DFT results

With TM, we obtain for the (11-20) surface of SnHgS2 in P-3m1 (7.3 Å film) a valence band maximum below the vacuum level of 5.00 eV.